Hf3Rh5 [Pbam]
functional: DFT-r2SCAN
density of states N(E) averaged over approximately EF ± 0.4 eV: 0.440 states/eV per atom
arithmetic mean of the Voigt and Reuss shear moduli: 70.97 GPa
modulus of elasticity (Hill average): 191.3 GPa
Hill-averaged Poisson ratio: 0.347
longitudinal wave speed cL in a polycrystal: 4.739 km/s
transverse elastic wave velocity in the polycrystal: 2.291 km/s

Mg3Au4Ga [P4/mmm]
functional: DFT-PBEsol
mean atomic volume: 17.2 Å³ per atom